Calculated properties

We ran RPBE//rev-vdW-DF2 on the reaction Ti(CH3CH(CH3)O)4* → Ti(CH3CH(CH3)O)3* + CH3CH(CH3)O* on Si-terminated C54-TiSi2(111) precovered with 7.7 Cl per nm² (1.82 nm² cell) (remark: the surface itself rearranges; an adsorbed state may be short-lived; the layer rearranges into a higher form than its reference, and a lower one may exist; may include a further rebuilding of the surface; the reactant is unbound in this method, so this means little) and found that its E_a from the adsorbed reactant is 3.44 eV.

We ran r2SCAN+rVV10//rev-vdW-DF2 on CH₃CH₂OH* → CH₃CH₂O* + H*, Ir(111), 2.5 Me-amd nm⁻² precoverage (1.61 nm² cell, Me-amd: N,N'-dimethylacetamidinate) (remark: the same calculation in rev-vdW-DF2 missed its lab check on clean surfaces' barriers) and found that its E_a from the adsorbed reactant is 0.64 eV and its E_TS − E(separately adsorbed products) is 0.60 eV.

We ran RPBE//rev-vdW-DF2 on the reaction Mo(CH2CHCH2)Cp(CO)2* → Mo(CH2CHCH2)(CO)2* + (Cp)* on Mo(321) (remark: an adsorbate's ring lies on the surface, and has nearly left its metal) and found that its E_a from the adsorbed reactant is 0.44 eV.

We ran r2SCAN+rVV10//rev-vdW-DF2 on formation of cyclo[CH₂CHCHCH₂CHCHCHCH]* and H* from cyclo[CH₂CH₂CHCHCH₂CHCHCH]* on the Rh(100) facet (remark: the same calculation in rev-vdW-DF2 missed its lab check) and found that its E_a from the adsorbed reactant is 0.20 eV.

We ran optB88-vdW//rev-vdW-DF2 on H atom transfer from adsorbed CHNH to the Al-terminated NiAl(100) surface, leaving CNH* (remark: the same calculation in rev-vdW-DF2 missed its lab check) and found that its E_a from the adsorbed reactant is 1.79 eV.

When the reaction SiClI2* → SiI2* + Cl* on Sc/Si-terminated ScSi(010) (axes c < a < b) is calculated with optB88-vdW//rev-vdW-DF2 (remark: the same calculation in rev-vdW-DF2 missed its lab check; a reactant or product has no intact minimum; further bonds break past the saddle), the E_a from the adsorbed reactant is 0.39 eV.

We ran r2SCAN+rVV10//rev-vdW-DF2 on Hf(NH)I₃(a) → Hf(NH)I₂(a) + I(a) on HfN(100)-Hf/N (remark: the same calculation in rev-vdW-DF2 missed its lab check) and found that its E_a from the adsorbed reactant is 0.66 eV.

We ran optB88-vdW//rev-vdW-DF2 on the elementary step SiH₃CH₃* → CH₃* + SiH₃* over the Si termination of TaSi₂(10-12) in the presence of preadsorbed fluorine (15.7 atoms/nm²) (cell cross-section 1.53 nm^2) (remark: the same calculation in rev-vdW-DF2 missed its lab check on clean surfaces' barriers; the surface itself rearranges; the layer rearranges into a lower form than its reference; the layer has a lower arrangement that the search missed; the barrier may be too high, as the path starts above the reactants' lowest state; counts from the reactant's rearranged layer; the top may be too high, as its layer is in a higher form than the reactant's; the search may have missed a lower arrangement of the layer; may include a further rebuilding of the surface) and found that its E_a from the adsorbed reactant is 1.63 eV.

We ran r2SCAN+rVV10//rev-vdW-DF2 on CH₃CH₂CH₂C* → CH₃CH₂CHC* + H* on the Mo/Si-terminated (110) surface of tetragonal MoSi₂ (remark: the same calculation in rev-vdW-DF2 missed its lab check) and found that its E_a from the adsorbed reactant is 0.80 eV.

When the reaction Ru(EtCp)(dmpd)* → Ru(cyclo[C(CH2CH3)CCHCHCH])(dmpd)* + H* on Ru(10-15) precovered with 1.2 (EtCp) per nm² (1.69 nm² cell, dmpd: 2,4-dimethylpentadienyl) is calculated with RPBE//rev-vdW-DF2, the E_a from the adsorbed reactant is 1.80 eV and the transition-state energy relative to the gas-phase reactant is 1.10 eV.

When the reaction Cu(hfac)2* → Cu(hfac)* + hfac* on Al-terminated θ-CuAl2(001) precovered with 10.9 H per nm² (1.83 nm² cell, hfac: hexafluoroacetylacetonate) is calculated with r2SCAN+rVV10//rev-vdW-DF2 (remark: the same calculation in rev-vdW-DF2 missed its lab check on clean surfaces' barriers; the surface itself rearranges; the layer rearranges into a higher form than its reference, and a lower one may exist; it may split as it lands; the saddle has no imaginary mode on a rigid slab), the E_a from the adsorbed reactant is 0.11 eV.

When the reaction NH3* → NH2* + H* on Ru/Si-terminated CsCl-type RuSi(110) precovered with 10.3 Si per nm² (0.97 nm² cell) is calculated with rev-vdW-DF2 (remark: this method missed its lab check on clean surfaces' barriers), the E_a from the adsorbed reactant is 0.43 eV, the E_TS − E(separately adsorbed products) is 0.71 eV, the transition-state energy relative to the gas-phase reactant is -0.32 eV and the ΔE_TS relative to the clean surface (gas-phase reference for both) is -0.77 eV.

We ran rev-vdW-DF2 on the dissociation of adsorbed CNH into adsorbed NH and adsorbed carbon on the Si-terminated HfSi(210) surface (axis setting b < c < a) (remark: this method missed its lab check; the surface itself rearranges; a much lower path may exist) and found that its E_a from the adsorbed reactant is 1.25 eV.

We ran optB88-vdW//rev-vdW-DF2 on the dissociation of adsorbed SiH₂I₂ into adsorbed SiH₂I and I on the Cl-covered, Si-terminated NbSi₂(10-12) surface (9.1 Cl nm⁻²) (cell cross-section 1.53 nm^2) (remark: the same calculation in rev-vdW-DF2 missed its lab check on clean surfaces' barriers; the surface itself rearranges; the layer rearranges into a lower form than its reference; it may split as it lands; the layer has a lower arrangement that the search missed; counts from the reactant's rearranged layer; the top may be too high, as its layer is in a higher form than the reactant's; the search may have missed a lower arrangement of the layer; may include a further rebuilding of the surface) and found that its E_a from the adsorbed reactant is 2.79 eV.

We ran RPBE//rev-vdW-DF2 on the NiSi(010) surface step SiCl₃CH₃(ad) → SiCl₂CH₃(ad) + Cl(ad) (Ni/Si-terminated, cell edges b < a < c) (remark: the reactant is unbound in this method, so this means little) and found that its E_a from the adsorbed reactant is 1.21 eV.

When the reaction Ru(Me-amd)2(CO)2* → Ru(Me-amd)2(CO)* + CO* on Al-terminated RuAl(100) precovered with 2.5 CH3 per nm² (1.61 nm² cell, Me-amd: N,N'-dimethylacetamidinate) is calculated with r2SCAN+rVV10//rev-vdW-DF2 (remark: the same calculation in rev-vdW-DF2 missed its lab check on clean surfaces' barriers; the barrier may be far too high, as the path may not begin at the reactant's lowest pose; the saddle has no imaginary mode on a rigid slab; DFT didn't follow the whole path), the E_a from the adsorbed reactant is 1.15 eV and the ΔE_TS relative to the clean surface (gas-phase reference for both) is -0.39 eV.

We ran r2SCAN+rVV10//rev-vdW-DF2 on HCN* → CN* + H* on Si-terminated Mo₃Si(110) with 17.7 Si/nm² preadsorbed (cell cross-section 1.35 nm^2) (remark: the same calculation in rev-vdW-DF2 missed its lab check on clean surfaces' barriers; the surface itself rearranges; the search may have missed a lower arrangement of the layer; the saddle is mainly another motion than the bond's breaking) and found that its E_a from the adsorbed reactant is 1.44 eV and its transition-state energy relative to the gas-phase reactant is -0.11 eV.

When the reaction Al(acac)I* → AlI* + acac* on Al/Cu-terminated η2-CuAl(001) (axes b < c < a) (acac: acetylacetonate) is calculated with rev-vdW-DF2 (remark: this method missed its lab check), the E_a from the adsorbed reactant is 1.64 eV.

When the reaction SiH* → H* + Si* on Pt(111) is calculated with rev-vdW-DF2 (remark: this method missed its lab check), the E_a from the adsorbed reactant is 0.78 eV.

We ran r2SCAN+rVV10//rev-vdW-DF2 on the reaction Al(CH2CHCH2)(CH3)* → Al(CH3)* + CH2CHCH2* on Al-terminated Ni2Al3(10-11) (remark: the same calculation in rev-vdW-DF2 missed its lab check) and found that its E_a from the adsorbed reactant is 0.54 eV.

When Al(CH3)2(Cp)* → Al(CH3)(Cp)* + CH₃* on the Al/Ir-terminated IrAl(110) surface is calculated with RPBE//rev-vdW-DF2 (remark: an adsorbate's ring lies on the surface, and has nearly left its metal; close to its periodic image, so may depend on the cell's size), the E_a from the adsorbed reactant is 0.38 eV.

We ran rev-vdW-DF2 on the reaction SiF2I* → SiF2* + I* on Si-terminated ZrSi2(021) (axes c < a < b) (remark: this method missed its lab check) and found that its E_a from the adsorbed reactant is 0.22 eV.

When Ta(CH₃)₂(ads) → Ta(CH₂)(CH₃)(ads) + H(ads) on ε-TaN(10-11) (N termination) is calculated with r2SCAN+rVV10//rev-vdW-DF2 (remark: the same calculation in rev-vdW-DF2 missed its lab check), the E_a from the adsorbed reactant is 0.47 eV.

When the reaction WF6* → WF5* + F* on Si-terminated tetragonal WSi2(112) precovered with 4.8 CH3 per nm² (1.24 nm² cell) is calculated with r2SCAN+rVV10//rev-vdW-DF2 (remark: the same calculation in rev-vdW-DF2 missed its lab check on clean surfaces' barriers; the layer rearranges into a higher form than its reference, and a lower one may exist; DFT didn't follow the whole path), the E_a from the adsorbed reactant is 1.90 eV and the transition-state energy relative to the gas-phase reactant is 1.37 eV.